{"compound": "Ti2GaN", "space_group": "R3m", "method": "HSE06", "remark": "doubtful: it includes the strain energy of another functional's geometry", "total-energy difference E − E_P63/mmc [meV/atom]": 28.82}
{"compound": "WRu3", "space_group": "Pmmn", "method": "HSE06", "remark": "doubtful: it includes the strain energy of another functional's geometry", "total-energy difference E − E_P63/mmc [meV/atom]": 22.68}
{"compound": "c-boron nitride", "method": "r2SCAN+rVV10", "total-energy difference E − E_P63/mmc [meV/atom]": 22.18}
{"compound": "RhAl3", "space_group": "Pm-3n", "method": "WC", "remark": "doubtful: it includes the strain energy of another functional's geometry", "total-energy difference E − E_P63/mmc [meV/atom]": 44.99}
{"compound": "Ti2CAs", "space_group": "R3m", "method": "r2SCAN", "total-energy difference E − E_P63/mmc [meV/atom]": 63.67}
{"compound": "ScSe (scandium monoselenide)", "space_group": "P-6m2", "method": "HSE06", "remark": "doubtful: it includes the strain energy of another functional's geometry", "total-energy difference E − E_P63/mmc [meV/atom]": 109.3}
{"compound": "MoRu3", "space_group": "Pmm2", "method": "MS-PBEl", "remark": "doubtful: it includes the strain energy of another functional's geometry", "total-energy difference E − E_P63/mmc [meV/atom]": 43.00}
{"compound": "CuGaO2 (copper gallium oxide)", "space_group": "I-42d", "method": "HSE06", "remark": "doubtful: it includes the strain energy of another functional's geometry", "total-energy difference E − E_P63/mmc [meV/atom]": 134.8}
{"compound": "V2CGe", "space_group": "R3m", "method": "RPA@r2SCAN", "total-energy difference E − E_P63/mmc [meV/atom]": 31.16}
{"compound": "VIr3", "space_group": "Pmmn", "method": "HSE06", "remark": "doubtful: it includes the strain energy of another functional's geometry", "total-energy difference E − E_P63/mmc [meV/atom]": 70.43}
{"compound": "BaPb3-type yttrium trialuminide", "method": "HISS", "remark": "doubtful: it includes the strain energy of another functional's geometry", "total-energy difference E − E_P63/mmc [meV/atom]": 4.48}
{"compound": "Hf2N2Se", "space_group": "P-3m1", "method": "LDA", "total-energy difference E − E_P63/mmc [meV/atom]": 16.05}